Relaxed structures from a DFT study of SiHOCH(CH3)2 adsorbed on Si/Ti-terminated C54-TiSi2(131) (axes a < b < c)

They can include metastable forms and reference structures, such as a clean host or a free molecule. Learned potentials proposed many of the starting structures, and made any amorphous part.

A slab (C3H8OSi49Ti24), relaxed in rev-vdW-DF2 with the first 36 atoms held:
85
Lattice="11.2998 0 0 -0.3276 9.7828 0 0 0 25" pbc="T T F"
Ti 2.534 0.134 6.02
Si -0.004 1.211 6
Si 8.731 2.317 6.04
Ti 6.192 3.394 6.02
Si 3.653 4.472 6
Si 1.088 5.578 6.04
Ti 9.849 6.655 6.02
Si 7.311 7.733 6
Si 4.746 8.839 6.04
Si 6.667 0.95 6.575
Si 4.103 2.057 6.615
Ti 1.564 3.134 6.596
Si 10.325 4.211 6.575
Si 7.76 5.317 6.615
Ti 5.221 6.395 6.596
Si 2.682 7.472 6.575
Si 0.117 8.578 6.615
Ti 8.879 9.656 6.596
Si 4.083 0.167 8.302
Si 1.518 1.274 8.342
Ti 10.279 2.351 8.322
Si 7.74 3.428 8.302
Si 5.175 4.535 8.342
Ti 2.636 5.612 8.322
Si 0.098 6.689 8.302
Si 8.832 7.796 8.342
Ti 6.294 8.873 8.322
Si 8.189 1.013 8.918
Ti 5.651 2.09 8.898
Si 3.112 3.168 8.878
Si 0.547 4.274 8.918
Ti 9.308 5.351 8.898
Si 6.769 6.428 8.878
Si 4.204 7.535 8.918
Ti 1.666 8.612 8.898
Si 10.427 9.69 8.878
Si 0.524 2.368 10.603
Si 9.296 3.479 10.612
Si 4.15 5.657 10.599
Si 7.827 8.916 10.62
Si 5.592 0.274 10.704
Ti 3.045 1.331 10.688
Ti 6.703 4.603 10.721
Si 1.605 6.783 10.686
Ti 10.36 7.851 10.67
Ti 9.727 1.031 11.241
Si 7.229 2.157 11.192
Ti 2.084 4.295 11.198
Si 10.885 5.405 11.174
Ti 5.74 7.567 11.221
Si 3.236 8.673 11.172
Si 4.603 3.268 11.287
Si 8.276 6.534 11.307
Si 0.619 9.777 11.283
Ti 10.817 3.505 12.842
Si 8.415 4.466 12.815
Ti 7.132 0.322 12.905
Si 5.5 5.705 12.924
Ti 3.124 6.81 12.883
Si 0.677 7.785 12.911
Si 4.682 1.323 12.975
Si 1.975 2.458 12.966
Si 9.296 8.956 13.011
Ti 6.242 3.345 13.447
Ti 2.214 9.78 13.446
Si -0.035 1.026 13.509
Si 3.553 4.32 13.525
Si 1.103 5.34 13.487
Si 7.162 7.674 13.481
Si 4.698 8.684 13.501
Si 8.783 2.104 13.594
Ti 9.879 6.461 13.561
Si 7.425 5.678 14.722
O 9.087 6.015 15.387
H 6.747 5.553 16.069
H 10.799 4.102 16.271
H 0.242 6.564 16.369
H 9.123 3.672 16.706
C 9.552 5.804 16.755
H 10.352 7.819 16.84
C 9.957 4.352 16.936
C 10.68 6.785 17.021
H 8.685 6.039 17.399
H 10.269 4.176 17.976
H 11.015 6.702 18.065

A slab (C3H8OSi49Ti24), relaxed in rev-vdW-DF2 with the first 36 atoms held:
85
Lattice="11.2998 0 0 -0.3276 9.7828 0 0 0 25" pbc="T T F"
Ti 2.534 0.134 6.02
Si -0.004 1.211 6
Si 8.731 2.317 6.04
Ti 6.192 3.394 6.02
Si 3.653 4.472 6
Si 1.088 5.578 6.04
Ti 9.849 6.655 6.02
Si 7.311 7.733 6
Si 4.746 8.839 6.04
Si 6.667 0.95 6.575
Si 4.103 2.057 6.615
Ti 1.564 3.134 6.596
Si 10.325 4.211 6.575
Si 7.76 5.317 6.615
Ti 5.221 6.395 6.596
Si 2.682 7.472 6.575
Si 0.117 8.578 6.615
Ti 8.879 9.656 6.596
Si 4.083 0.167 8.302
Si 1.518 1.274 8.342
Ti 10.279 2.351 8.322
Si 7.74 3.428 8.302
Si 5.175 4.535 8.342
Ti 2.636 5.612 8.322
Si 0.098 6.689 8.302
Si 8.832 7.796 8.342
Ti 6.294 8.873 8.322
Si 8.189 1.013 8.918
Ti 5.651 2.09 8.898
Si 3.112 3.168 8.878
Si 0.547 4.274 8.918
Ti 9.308 5.351 8.898
Si 6.769 6.428 8.878
Si 4.204 7.535 8.918
Ti 1.666 8.612 8.898
Si 10.427 9.69 8.878
Si 0.524 2.369 10.603
Si 9.296 3.479 10.612
Si 4.15 5.657 10.599
Si 7.827 8.916 10.62
Si 5.593 0.274 10.704
Ti 3.045 1.332 10.688
Ti 6.703 4.602 10.721
Si 1.605 6.784 10.686
Ti 10.36 7.851 10.67
Ti 9.727 1.031 11.241
Si 7.229 2.157 11.191
Ti 2.084 4.296 11.198
Si 10.885 5.405 11.174
Ti 5.74 7.568 11.221
Si 3.236 8.673 11.172
Si 4.603 3.268 11.287
Si 8.276 6.534 11.307
Si 0.619 9.777 11.283
Ti 10.817 3.505 12.842
Si 8.415 4.466 12.817
Ti 7.132 0.322 12.905
Si 5.5 5.705 12.924
Ti 3.124 6.81 12.883
Si 0.677 7.786 12.91
Si 4.682 1.323 12.975
Si 1.975 2.458 12.966
Si 9.296 8.957 13.011
Ti 6.242 3.345 13.446
Ti 2.214 9.781 13.445
Si -0.035 1.026 13.509
Si 3.553 4.32 13.525
Si 1.103 5.34 13.487
Si 7.162 7.675 13.481
Si 4.697 8.685 13.501
Si 8.783 2.105 13.594
Ti 9.88 6.462 13.56
Si 7.427 5.681 14.721
O 9.086 6.023 15.388
H 6.749 5.54 16.066
H 10.799 4.105 16.258
H 0.242 6.568 16.37
H 9.123 3.673 16.69
C 9.553 5.803 16.754
C 9.958 4.35 16.925
H 10.352 7.818 16.85
C 10.681 6.783 17.025
H 8.686 6.034 17.4
H 10.27 4.165 17.964
H 11.018 6.694 18.068

A slab (C3H8OSi49Ti24), relaxed in rev-vdW-DF2 with the first 36 atoms held:
85
Lattice="11.2998 0 0 -0.3276 9.7828 0 0 0 25" pbc="T T F"
Ti 2.534 0.134 6.02
Si -0.004 1.211 6
Si 8.731 2.317 6.04
Ti 6.192 3.394 6.02
Si 3.653 4.472 6
Si 1.088 5.578 6.04
Ti 9.849 6.655 6.02
Si 7.311 7.733 6
Si 4.746 8.839 6.04
Si 6.667 0.95 6.575
Si 4.103 2.057 6.615
Ti 1.564 3.134 6.596
Si 10.325 4.211 6.575
Si 7.76 5.317 6.615
Ti 5.221 6.395 6.596
Si 2.682 7.472 6.575
Si 0.117 8.578 6.615
Ti 8.879 9.656 6.596
Si 4.083 0.167 8.302
Si 1.518 1.274 8.342
Ti 10.279 2.351 8.322
Si 7.74 3.428 8.302
Si 5.175 4.535 8.342
Ti 2.636 5.612 8.322
Si 0.098 6.689 8.302
Si 8.832 7.796 8.342
Ti 6.294 8.873 8.322
Si 8.189 1.013 8.918
Ti 5.651 2.09 8.898
Si 3.112 3.168 8.878
Si 0.547 4.274 8.918
Ti 9.308 5.351 8.898
Si 6.769 6.428 8.878
Si 4.204 7.535 8.918
Ti 1.666 8.612 8.898
Si 10.427 9.69 8.878
Si 0.524 2.369 10.603
Si 9.296 3.48 10.612
Si 4.151 5.657 10.599
Si 7.828 8.916 10.62
Si 5.593 0.274 10.704
Ti 3.045 1.332 10.688
Ti 6.703 4.603 10.721
Si 1.605 6.784 10.686
Ti 10.36 7.851 10.67
Ti 9.727 1.032 11.242
Si 7.229 2.157 11.191
Ti 2.084 4.296 11.198
Si 10.885 5.405 11.173
Ti 5.74 7.568 11.221
Si 3.236 8.673 11.172
Si 4.603 3.268 11.287
Si 8.276 6.534 11.307
Si 0.619 9.777 11.283
Ti 10.817 3.505 12.842
Si 8.416 4.466 12.817
Ti 7.132 0.323 12.906
Si 5.5 5.705 12.924
Ti 3.125 6.81 12.883
Si 0.678 7.786 12.909
Si 4.682 1.323 12.975
Si 1.975 2.458 12.966
Si 9.296 8.957 13.011
Ti 6.242 3.345 13.446
Ti 2.214 9.781 13.445
Si -0.035 1.026 13.509
Si 3.553 4.32 13.524
Si 1.103 5.34 13.488
Si 7.161 7.676 13.481
Si 4.698 8.685 13.501
Si 8.783 2.105 13.595
Ti 9.88 6.463 13.559
Si 7.428 5.681 14.721
O 9.087 6.024 15.387
H 6.751 5.538 16.067
H 10.841 4.161 16.286
H 0.223 6.642 16.37
H 9.174 3.694 16.716
C 9.552 5.834 16.757
H 10.302 7.869 16.831
C 9.992 4.393 16.948
C 10.656 6.844 17.02
H 8.678 6.052 17.397
H 10.304 4.228 17.989
H 10.992 6.777 18.064

A slab (C3H8OSi49Ti24), relaxed in rev-vdW-DF2 with the first 36 atoms held:
85
Lattice="11.2998 0 0 -0.3276 9.7828 0 0 0 25" pbc="T T F"
Ti 2.534 0.134 6.02
Si -0.004 1.211 6
Si 8.731 2.317 6.04
Ti 6.192 3.394 6.02
Si 3.653 4.472 6
Si 1.088 5.578 6.04
Ti 9.849 6.655 6.02
Si 7.311 7.733 6
Si 4.746 8.839 6.04
Si 6.667 0.95 6.575
Si 4.103 2.057 6.615
Ti 1.564 3.134 6.596
Si 10.325 4.211 6.575
Si 7.76 5.317 6.615
Ti 5.221 6.395 6.596
Si 2.682 7.472 6.575
Si 0.117 8.578 6.615
Ti 8.879 9.656 6.596
Si 4.083 0.167 8.302
Si 1.518 1.274 8.342
Ti 10.279 2.351 8.322
Si 7.74 3.428 8.302
Si 5.175 4.535 8.342
Ti 2.636 5.612 8.322
Si 0.098 6.689 8.302
Si 8.832 7.796 8.342
Ti 6.294 8.873 8.322
Si 8.189 1.013 8.918
Ti 5.651 2.09 8.898
Si 3.112 3.168 8.878
Si 0.547 4.274 8.918
Ti 9.308 5.351 8.898
Si 6.769 6.428 8.878
Si 4.204 7.535 8.918
Ti 1.666 8.612 8.898
Si 10.427 9.69 8.878
Si 0.513 2.394 10.62
Si 4.181 5.629 10.603
Si 1.653 6.74 10.612
Si 7.808 8.918 10.599
Si 5.59 0.262 10.686
Ti 3.045 1.329 10.67
Si 9.25 3.535 10.704
Ti 6.702 4.592 10.688
Ti 10.36 7.863 10.721
Ti 9.725 1.046 11.221
Si 7.221 2.151 11.172
Ti 2.085 4.292 11.241
Si 10.886 5.418 11.191
Ti 5.741 7.556 11.198
Si 3.243 8.666 11.174
Si 0.962 0.012 11.307
Si 4.604 3.255 11.283
Si 8.26 6.529 11.287
Ti 3.174 6.765 12.842
Si 0.773 7.726 12.816
Ti 7.109 0.288 12.883
Si 4.662 1.264 12.911
Ti 10.789 3.583 12.905
Si 9.157 8.966 12.924
Si 1.981 2.434 13.011
Si 8.339 4.583 12.975
Si 5.632 5.719 12.966
Ti 6.199 3.259 13.445
Ti 9.899 6.606 13.446
Si 11.148 1.153 13.481
Si 8.683 2.162 13.501
Si 3.623 4.287 13.509
Si 7.21 7.581 13.525
Si 4.76 8.601 13.487
Si 1.141 5.365 13.593
Ti 2.237 9.722 13.561
Si -0.215 8.941 14.721
O 1.444 9.28 15.389
H 10.407 8.797 16.066
H 3.162 7.358 16.24
H 4.227 0.04 16.377
H 1.488 6.918 16.671
C 1.912 9.049 16.752
H 3.033 1.282 16.867
C 2.321 7.596 16.911
C 3.365 0.247 17.033
H 1.045 9.272 17.401
H 2.636 7.403 17.947
H 3.702 0.149 18.075

A slab (C3H8OSi49Ti24), relaxed in rev-vdW-DF2 with the first 36 atoms held:
85
Lattice="11.2998 0 0 -0.3276 9.7828 0 0 0 25" pbc="T T F"
Ti 2.534 0.134 6.02
Si -0.004 1.211 6
Si 8.731 2.317 6.04
Ti 6.192 3.394 6.02
Si 3.653 4.472 6
Si 1.088 5.578 6.04
Ti 9.849 6.655 6.02
Si 7.311 7.733 6
Si 4.746 8.839 6.04
Si 6.667 0.95 6.575
Si 4.103 2.057 6.615
Ti 1.564 3.134 6.596
Si 10.325 4.211 6.575
Si 7.76 5.317 6.615
Ti 5.221 6.395 6.596
Si 2.682 7.472 6.575
Si 0.117 8.578 6.615
Ti 8.879 9.656 6.596
Si 4.083 0.167 8.302
Si 1.518 1.274 8.342
Ti 10.279 2.351 8.322
Si 7.74 3.428 8.302
Si 5.175 4.535 8.342
Ti 2.636 5.612 8.322
Si 0.098 6.689 8.302
Si 8.832 7.796 8.342
Ti 6.294 8.873 8.322
Si 8.189 1.013 8.918
Ti 5.651 2.09 8.898
Si 3.112 3.168 8.878
Si 0.547 4.274 8.918
Ti 9.308 5.351 8.898
Si 6.769 6.428 8.878
Si 4.204 7.535 8.918
Ti 1.666 8.612 8.898
Si 10.427 9.69 8.878
Si 0.513 2.394 10.62
Si 4.181 5.629 10.603
Si 1.653 6.74 10.612
Si 7.808 8.918 10.599
Si 5.59 0.262 10.686
Ti 3.045 1.329 10.67
Si 9.25 3.535 10.704
Ti 6.702 4.592 10.688
Ti 10.36 7.863 10.721
Ti 9.725 1.046 11.221
Si 7.221 2.151 11.172
Ti 2.085 4.292 11.241
Si 10.886 5.418 11.191
Ti 5.741 7.556 11.198
Si 3.243 8.666 11.174
Si 0.962 0.012 11.307
Si 4.604 3.255 11.283
Si 8.26 6.529 11.287
Ti 3.174 6.766 12.842
Si 0.773 7.727 12.817
Ti 7.109 0.288 12.883
Si 4.662 1.264 12.911
Ti 10.789 3.583 12.905
Si 9.157 8.966 12.924
Si 1.981 2.434 13.011
Si 8.339 4.583 12.975
Si 5.632 5.719 12.966
Ti 6.199 3.259 13.446
Ti 9.899 6.606 13.446
Si 11.147 1.153 13.481
Si 8.682 2.163 13.501
Si 3.623 4.287 13.509
Si 7.21 7.581 13.525
Si 4.76 8.601 13.487
Si 1.14 5.365 13.593
Ti 2.237 9.723 13.561
Si -0.215 8.941 14.721
O 1.444 9.281 15.389
H 10.406 8.799 16.066
H 3.159 7.362 16.254
H 4.225 0.043 16.376
H 1.483 6.926 16.683
C 1.909 9.057 16.754
H 3.033 1.29 16.859
C 2.316 7.604 16.922
C 3.363 0.255 17.03
H 1.042 9.285 17.401
H 2.627 7.417 17.96
H 3.699 0.162 18.073
